DFT results

Crystal; Symmetry; Functional; N(EF) [per eV per atom]
SnAuSr; P-6m2; r2SCAN; 0.30
Ni6La12Te; Im-3; r2SCAN; 1.25
GeVTe3; P-1; r2SCAN+rVV10; 0.093
ordered Cu3In0.5Ga0.5; Pmm2; r2SCAN; 0.31
RuCr4Nb5; P4/mmm; r2SCAN; 0.66
Fe3IrP2; Pmc21; r2SCAN; 0.21
orthorhombic cobalt monophosphide; -; r2SCAN; 0.31
YbC2; I4/mmm; r2SCAN; 1.06
Mg4ScSr; F-43m; r2SCAN; 0.72
Zr3Mo; Imm2; r2SCAN; 0.83
IrRuNiBa3O9; P-3m1; r2SCAN+U; 0.33
Ga12CoZr4; Im-3m; r2SCAN; 0.38
Ir2RhTa; P4/mmm; r2SCAN; 0.34
Pt6Fe2V; Fmmm; r2SCAN; 0.57
IrP4; P21/c; r2SCAN; 0.14
Ga21Ni10Ho4; C2/m; r2SCAN; 0.28
BiPd3; P63/mmc; r2SCAN; 0.68
GaZn4Cu3La2; P-4m2; r2SCAN; 0.67
AgPd4Sr2Ge3; P-4m2; r2SCAN; 0.45
Au4AgLa2Si3; P-4m2; r2SCAN; 0.47
ScRhP; Pnma; r2SCAN; 0.64
MnLaGe2; P21/m; r2SCAN; 0.53
SnZnMg6; P4/mmm; r2SCAN; 0.37
Al2MnZr; Cmcm; r2SCAN; 0.28